First-principles data

Compound	Space group	Case	Functional	Remark	Speed of sound (shear waves, polycrystal) [km s⁻¹]	ΘD (elastic) [K]	experimental value
TaV3O8	R-3	-	r²SCAN	-	3.791	597.8	-
Co2NiIr2Al5	P1	ordered variant in P1	MACE-MPA-0 (machine-learned potential)	-	3.250	463.6	-
TaPt	Pmma	-	optB88-vdW	-	2.381	311.8	-
Cd4SSe3	Pmm2	-	r²SCAN	-	1.714	189.5	-
Hf2CoNiSi2Ge2	P1	50% unlike-species pairs, P1 ordering	PET-OMat-S (machine-learned potential)	-	1.998	272.8	-
AgCu2MnSe4	Ama2	-	MACE-MPA-0 (machine-learned potential)	-	1.516	179.2	-
Nb4W2Si3Ge	Imma	-	PET-MAD-S 1.6 (machine-learned potential)	-	3.336	444.0	-
Zr2TiCu3	P4/mmm	-	GGA-PBEsol	-	1.920	258.1	-
InGa2Al2P5	I-4m2	-	GGA-PBEsol	-	3.520	421.0	-
Si3Ge2Sn	I-4m2	-	r²SCAN	-	3.567	412.6	-
CaLaGaGe	Amm2	lattice parameters set to CaLaGaSi values	r²SCAN	-	2.688	299.6	-
Al8P5As3	Pm	-	MACE-MPA-0 (machine-learned potential)	-	3.785	452.3	-
CaAg6Si2	P4/mmm	-	HSE06	doubtful	2.072	260.8	-
Ta3Ag	Cmmm	at 8 GPa	r²SCAN	-	2.044	266.2	-
InGa2Al3P6	R3	-	GGA-PBEsol	-	3.590	430.8	-
MnRhP	P-62m	-	r²SCAN	-	3.119	437.2	-
MgCrRh4Ga2	P4/mmm	-	r²SCAN	-	3.201	443.9	-
Fr3RbAu4	Pmmm	-	GGA-PBEsol	-	0.985	98.60	-
CaCuAuSn2	P1	-	SevenNet-0 (machine-learned potential)	-	1.092	129.1	-
Ca2MgTe3	Immm	-	LDA	-	2.437	263.7	-
Ta3RhFe2Al3	P-62m	on the lattice of Hf3RhFe2Al3	GGA-PBEsol	-	2.460	328.8	-
LaPdPtGe2	C2	-	MACE-MPA-0 (machine-learned potential)	doubtful: it relaxed to a cell whose proportions differ from the given one's by over 8%	1.732	215.0	-
VCuCd2	P4/mmm	lattice parameters set to VCuGa2 values	N12	-	2.630	373.0	-
RhGe2	Fm-3m	-	r²SCAN	doubtful	1.514	199.5	-
Fe7Pt3PdNi3	P4mm	-	GGA-PBEsol	-	2.943	423.2	-
ZrPt6Ag	Amm2	-	EAM (force field)	-	1.316	176.1	-
rutile NbO2	P42/mnm	-	r²SCAN	-	4.199	615.8	NbO2 (low-temperature phase (distorted rutile), I41/a): Debye temperature = 596 K (from elastic constants); NbO2 (tetragonal, I41/a): transverse speed of sound = 4.069 km/s (298 K, Hill average from single-crystal constants, ultrasonic pulse)
CrMnIrNi	Pmmm	-	GGA-PBEsol	not the ground state; doubtful	3.679	539.6	-
Ga5AsSb4	I-4	-	r²SCAN	-	2.585	282.6	-
Sc2Ag2Cu2CdIn	P-4m2	-	GGA-PBEsol	doubtful	2.097	272.1	-
PdAg	P21/m	on the lattice of AuAg	r²SCAN	-	1.638	211.7	-
Cd2Al2SiGeO8F2	C2	-	r²SCAN	-	3.599	539.2	-